Simulation summary

| compound | system | theory | remark | bond length averaged over the stretching bonds [angstrom] |
|---|---|---|---|---|
| (101) surface of α-cristobalite SiO2 with 4.9 Q³ silanols/nm² | band of the Si-O stretch of O bonded to Ru and Si (mixed with the Si-O stretch of OH bonded to Si; one mode per cell) at the reacting site after the step O-Ru(C5H5)* + HCOOH → O-Ru(O2CH)* + CpH (earlier: RuCp2 binds at O-H and loses Cp as CpH), 1.6 nm² cell | PBEsol | the product may have lower forms | 1.632 |
| (0001) face of beta-Si3N4 carrying 6.0 NH2 sites and 6.0 NH sites per nm² | band of the Si-N stretch of NH2 bonded to Si (2 modes per cell) at the reacting site before the step N-H* + SiMe2(NMe2)2 → N-SiMe(NMe2)2* + CH4, 1.5 nm² cell | PBEsol | - | 1.732 |